{"compound": "triclinic LiCl2", "space_group": "P-1", "system": "(1 0 0) surface, thickness t = 10.5 Å", "method": "HSE06", "remark": "doubtful: it includes the strain energy of another functional's geometry", "surface energy [J/m²]": 0.10}
{"compound": "hexagonal Ba5Ga5Sn", "space_group": "P-6m2", "system": "Sr_Ba defect (14-fold site), 1 out of 15", "method": "LDA", "density of states within about 0.4 eV of the Fermi level [states/eV per atom]": 0.417}
{"compound": "monoclinic Sb2AsS2", "space_group": "C2/m", "system": "Pb_As defect, 1 out of 6", "method": "HSE06+D3(BJ)", "computed widest gap near the Fermi level [eV]": 0.365, "computed gap between filled and empty levels [eV]": 0.000}
{"compound": "NaCoF3", "space_group": "Pnma", "system": "(001) surface, 10.7 Å film", "method": "HSE06", "remark": "not the ground state", "mean distance to the nearest neighbour [Å]": 2.066, "distance between the film's outermost nuclei [Å]": 9.924, "shortest distance between two atoms [Å]": 1.908}
{"compound": "Cd2Hg2Mg3Zn3Se10", "space_group": "Pm", "method": "vdW-DF3-opt2", "remark": "doubtful: it includes the strain energy of another functional's geometry", "energy of mixing from CdHgZn3Se5 and CdHgMg3Se5 in the R3m structure [meV/atom]": 5.880}
{"compound": "V6Ga2C", "system": "(101) surface slab, with a thickness of about 9 Å, orientation given in the ordered crystal's own axes", "method": "HSE06", "computed band gap [eV]": 0.00}
{"compound": "tetragonal Ta2NbO6", "space_group": "P42/mnm", "system": "(0 0 1) surface, thickness t = 13.0 Å", "method": "MACE-MPA-0 (machine-learned potential)", "surface energy [J/m²]": 1.29}
{"compound": "trigonal Fe2CoNi3", "space_group": "P-3m1", "system": "(10-10) surface, thickness t = 4.3 Å", "method": "r2SCAN", "net magnetic moment [μB per atom]": 1.70}
{"compound": "orthorhombic ordered BaIn3.5Al0.5", "space_group": "C222", "system": "Hg_In defect (site 1 of 5), 1 out of 21", "method": "PBEsol", "substitution energy [eV]": -0.12}
{"compound": "monoclinic V5Mo", "space_group": "C2/m", "method": "HSE06", "density of states within about 0.2 eV of the Fermi level [states/eV per atom]": 1.060}
{"compound": "orthorhombic Na3Ca2TaO6", "space_group": "Fddd", "system": "S_O defect (site 1 of 2), 1 out of 12", "method": "PBEsol", "computed widest gap near the Fermi level [eV]": 3.326, "computed gap between filled and empty levels [eV]": 3.326}
{"compound": "D019 Co3Pt", "space_group": "P63/mmc", "system": "Vac_Pt^{0} defect, 24-atom cell, Pt-rich growth conditions", "method": "LDA", "remark": "doubtful: it includes the strain energy of another functional's geometry", "formation energy [eV]": 3.29}
{"compound": "rhombohedral Mg2IrCu3", "space_group": "R-3m", "system": "Ir_Cu^{0} defect, 24 atoms per supercell, pure elements as reference", "method": "mBEEF", "remark": "doubtful: it includes the strain energy of another functional's geometry", "formation energy [eV]": 0.17}
{"compound": "MnPd2Ga", "space_group": "I4/mmm", "system": "(100) surface, 5.9 Å film", "method": "PBEsol", "surface energy [J/m²]": 1.70}
{"compound": "monoclinic Nb2Mo3S7Se3", "space_group": "Cm", "system": "Nb_Mo^{0} defect (next to 3 S and 3 Se), 45 atoms per supercell, pure elements as reference", "method": "MACE-MPA-0 (machine-learned potential)", "remark": "doubtful: it includes the strain energy of another functional's geometry", "formation energy [eV]": -0.45}
{"compound": "CaB2S4", "space_group": "Cc", "system": "neutral S vacancy (site 4 of 4), 42-atom cell, from the pure elements", "method": "MACE-MPA-0 (machine-learned potential)", "formation energy [eV]": 1.22}
{"compound": "orthorhombic CuMnRhSe4", "space_group": "Imma", "system": "As_Se defect (next to 1 Cu, 2 Mn and 1 Rh), 1 out of 16", "method": "PET-OMat-S (machine-learned potential)", "remark": "not the ground state", "substitution energy [eV]": 0.73}
{"compound": "monoclinic In3Ga3Se4Te2", "space_group": "Cm", "system": "two-dimensional crystal, 1 ML", "method": "rev-vdW-DF2", "mean electron effective mass [electron masses]": 0.16}
{"compound": "tetragonal IrCoPtAl", "space_group": "P4mm", "system": "Ge_Al defect, 12.5% Ge-doped", "method": "r2SCAN", "lattice constant a [Å]": 2.810, "lattice constant c [Å]": 6.901, "mean distance from the doped site to its 12 nearest neighbours [Å]": 2.681, "change in volume per atom [%]": 0.555}
{"compound": "MgHg2O3", "space_group": "P1", "method": "r2SCAN+D3(BJ)", "mean distance from Mg to its 2 nearest neighbours [Å]": 2.034}
{"compound": "monoclinic ordered Sr1.5Ca1.5Sn5", "space_group": "C2", "method": "LAK", "density of states within about 0.4 eV of the Fermi level [states/eV per atom]": 0.362}
{"compound": "rhombohedral Hf3AuN", "space_group": "R-3m", "system": "P_N defect, 1 out of 7", "method": "r2SCAN", "remark": "doubtful", "substitution energy [eV]": 3.86}
{"compound": "CdI2-type SiS2", "system": "Se_S defect, 2.08% Se-doped", "method": "r2SCAN+D3(BJ)", "computed widest gap near the Fermi level [eV]": 1.650, "computed gap between filled and empty levels [eV]": 1.650}
{"compound": "orthorhombic Ti3GeC", "space_group": "Cmcm", "system": "(1 1 0) surface, thickness t = 9.1 Å", "method": "PBEsol", "surface energy [J/m²]": 2.74}
{"compound": "cubic V6GeSb", "space_group": "Pm-3", "system": "P_Sb defect, 1 out of 4", "method": "PBEsol+DMFT", "largest lasting moment of a d shell in the paramagnet [μB]": 0.281, "largest instantaneous moment of a d shell [μB]": 1.899}
{"compound": "trigonal CaYNi2As2", "space_group": "P-3m1", "method": "AM05", "density of states within about 0.4 eV of the Fermi level [states/eV per atom]": 0.592}
{"compound": "Sb2TaVO8", "space_group": "Cm", "method": "MS0", "remark": "doubtful: the cell and its end members may not have kept one structure", "energy of mixing from SbVO4 and SbTaO4 in the Cmc21 structure [meV/atom]": 7.827}
{"compound": "rhombohedral Cu7Al6", "space_group": "R-3m", "system": "(10-11) surface, thickness t = 8.3 Å", "method": "HSE06", "remark": "doubtful: it includes the strain energy of another functional's geometry", "surface energy [J/m²]": 1.19}
{"compound": "hexagonal MnGe", "space_group": "P6/mmm", "method": "SevenNet-l3i5 (machine-learned potential)", "formation energy [eV per atom]": -0.20}
{"compound": "rhombohedral Pd2NiAu", "space_group": "R-3m", "system": "(11-20) surface, thickness t = 4.1 Å", "method": "AM05", "remark": "doubtful: it includes the strain energy of another functional's geometry", "surface energy [J/m²]": 1.93}
{"compound": "orthorhombic BeHgZnTe3", "space_group": "Imm2", "method": "HSE06", "lattice constant a [Å]": 4.282, "lattice constant b [Å]": 4.290, "lattice constant c [Å]": 18.67, "density [g/cm³]": 6.369, "mean distance to the nearest neighbour [Å]": 2.600, "shortest distance between two atoms [Å]": 2.500}
{"compound": "rhombohedral BiAlO3", "space_group": "R3c", "system": "Zr substituting for Al, 1 in 8", "method": "PET-MAD-S 1.6 (machine-learned potential)", "substitution energy [eV]": -0.79}